DFT results

According to HSE06 (relaxed in HSE06), a single water molecule incorporated molecularly or as two hydroxyl groups in melt-quenched amorphous InGaZnO4 (270 K/ps) (at a site beside a void where it rests at charge 0 as two hydroxyls, with O bonded to Ga at 1.97 Å, In at 2.31 Å, In at 2.33 Å, and O bonded to Ga at 1.94 Å, In at 2.22 Å) (remark: a learned potential made the glass; not checked against measurements, and a related check on crystals missed; one site in one model) has an energy of the hydroxyl pair with respect to the undissociated molecule of -0.46 eV.
At the r2SCAN level, one added water molecule (whole or as two hydroxyls) in amorphous In-Ga oxide (In:Ga = 3:1) (at a site beside a void where it rests at charge 0 as two hydroxyls, with O bonded to Ga at 1.85 Å, In at 2.14 Å, and O bonded to In at 2.13 Å, In at 2.63 Å) (remark: a learned potential made the glass; not checked against measurements, and a related check on crystals missed; one site in one model) shows an energy of the hydroxyl pair with respect to the undissociated molecule of -0.09 eV.
According to HSE06 (relaxed in HSE06), one added water molecule (whole or as two hydroxyls) in amorphous In-Ga oxide (In:Ga = 1:1) (at a site beside a void where it rests at charge 0 as two hydroxyls, with O bonded to Ga at 1.86 Å, In at 2.14 Å, and O bonded to Ga at 2.01 Å, In at 2.41 Å, In at 2.60 Å) (remark: a learned potential made the glass; not checked against measurements, and a related check on crystals missed; one site in one model) has an energy of the hydroxyl pair with respect to the undissociated molecule of -0.58 eV.
According to HSE06 (relaxed in HSE06), a single water molecule incorporated molecularly or as two hydroxyl groups in amorphous indium gallium zinc oxide (In:Ga:Zn = 5:1:6) (at a site beside a void where it rests at charge 0 as two hydroxyls, with O bonded to In at 2.16 Å, In at 2.23 Å, Zn at 2.42 Å, and O bonded to In at 2.17 Å, Zn at 2.19 Å, In at 2.25 Å) (remark: a learned potential made the glass; not checked against measurements, and a related check on crystals missed; one site in one model; includes a lasting rearrangement of the glass) has an energy of the hydroxyl pair with respect to the undissociated molecule of -0.84 eV.
According to HSE06 (relaxed in HSE06), a single water molecule incorporated molecularly or as two hydroxyl groups in amorphous indium gallium zinc oxide (In:Ga:Zn = 1:3:6) (at a site beside a void where it rests at charge 0 as two hydroxyls, with O bonded to Ga at 1.93 Å, Zn at 2.18 Å, In at 2.28 Å, and O bonded to Zn at 2.00 Å, Zn at 2.08 Å, Ga at 2.12 Å) (remark: a learned potential made the glass; not checked against measurements, and a related check on crystals missed; one site in one model) has an energy of the hydroxyl pair with respect to the undissociated molecule of -0.29 eV.
According to HSE06 (relaxed in HSE06), a single water molecule incorporated molecularly or as two hydroxyl groups in amorphous indium gallium zinc oxide (In:Ga:Zn = 2:3:1) (at a site beside a void where it rests at charge 0 as two hydroxyls, with O bonded to Ga at 1.93 Å, In at 2.21 Å, and O bonded to Zn at 2.04 Å, In at 2.19 Å) (remark: a learned potential made the glass; not checked against measurements, and a related check on crystals missed; one site in one model) has an energy of the hydroxyl pair with respect to the undissociated molecule of -0.99 eV.